Compound  Space group  Case  Functional  Magnetic moment [μB per atom]
rhombohedral RbCeS₂  R3̄m, No. 166  +2.4% uniaxial strain along [1-100]  r2SCAN  0.25
tetragonal Sr₅EuMg₂Ag₄  I4/mmm, No. 139  -  HSE06  0.64